DFT results

CaPt6B2 [P6/mmm], (10-11) surface, 10.8 Å film by HSE06 => calculated band gap 0.00 eV
SrMgCu2Ga2(11-20) [P-3m1], 8.5 Å thin film by SG4 => work function 3.57 eV
Al [I4/mmm], substitutional Au (Au_Al), 1 in every 36 substituted by PBEsol => density of states within about 0.4 eV of the Fermi level 0.391 states/eV per atom
wurtzite-stannite Ag2ZnGeS4(010), 13.9 Å thin film by vdW-DF2 => ionization potential 5.52 eV
HfZr2SnSe8 [P-3m1], substitutional vanadium impurity at the Sn site, 1 in every 4 substituted by MACE-MPA-0 (machine-learned potential) (remark: doubtful: it includes the strain energy of another functional's geometry) => substitution energy -0.69 eV
rhombohedral perovskite LaCrO3, substitutional Pb impurity at the La site (Pb_La), 1 in every 8 substituted by PBEsol => calculated widest gap near the Fermi level 1.248 eV, calculated gap between filled and empty levels 0.000 eV [experiment: undoped LaCrO3 (Pnma): band gap = 3.21 eV (powder)]
IrNi2Zn4 [I4/mmm] by BEEF-vdW => density of states within about 0.4 eV of the Fermi level 0.390 states/eV per atom
Cd5HgSe3Te3 [P3m1], neutral vacant Te site (Va_Te) (site 2 of 3), 36-atom supercell, referenced to the pure elements by r2SCAN (remark: doubtful: two programs disagree under PBEsol) => defect formation energy 2.05 eV